DFT results

Tc3Co (R-3m), (10-11) surface by r2SCAN => γ$_{surf}$ 2.94 J/m2
La$_{5}$Pt$_{2}$Bi$_{3}$Sb$_{2}$ (01$\bar{1}$4) surface (P$\bar{3}$m1, trigonal) by r2SCAN (remark: on (01−14), next to La and Pt) => H$_{2}$ dissociated-state energy with the fragments next to each other (r2SCAN meta-GGA) -0.66 eV
GaB4As5 (C2) by HSE06 with spin-orbit coupling => minimum direct gap minus fundamental gap from HSE06 with spin-orbit coupling 0.16 eV, HSE06 band gap reduction due to spin-orbit coupling 0.06 eV
KBa3SbTe2 (Cc), (22-1) surface by r2SCAN+rVV10 (remark: perhaps lowered by a distortion) => γ$_{surf}$ 0.58 J/m2
melilite-type Ba$_{2}$MgGe$_{2}$O$_{7}$ (110) surface by r2SCAN+rVV10 => γ$_{surf}$ 1.19 J/m2
LuAl$_{3}$Te$_{6}$ (P$\bar{3}$1c, trigonal) by HSE06 => computed direct gap E$_{g}$^dir 2.39 eV, computed band gap with SOC 2.14 eV
InGa3Sb4 (P-43m) by r2SCAN+rVV10, with faces that a learned potential relaxed and DFT didn't => energy of formation of a 5 nm nanocrystal based on surface slabs optimised with an ML potential instead of DFT -0.025 eV per atom
rhombohedral bismuth telluride (0001) surface by r2SCAN+rVV10 => IP 5.66 eV; vs experimental value: Bi2Te3 (R-3m): ionisation energy 5.3 eV (photoemission threshold)
MnZr(BO$_{3}$)$_{2}$ (0001) surface (R$\bar{3}$, rhombohedral) by r2SCAN+U => IP 5.03 eV
VRh$_{6}$Zn$_{5}$ (Cmmm, orthorhombic) by r2SCAN => heat of formation -0.51 eV per atom
YAgO2 (R-3m), Sr on Y's site by the study of a defect in DD-RSH-CAM (with r2SCAN's lattice and size correction) => donor ionisation energy E$_{C}$ − E$_{D}$ calculated with DD-RSH-CAM 4.34 eV, defect acceptor level above the VBM (DD-RSH-CAM) 0.70 eV, distance of the deepest charge transition level from the closer band edge, calculated with DD-RSH-CAM 0.70 eV
Ti$_{4}$Os$_{5}$Ge (R$\bar{3}$m, rhombohedral) by r2SCAN => density 13.98 g/cm^3, energy relative to the most stable decomposition products -7 meV per atom, cohesive energy of the solid 6.99 eV per atom, DOS at the Fermi level 0.02 per eV per atom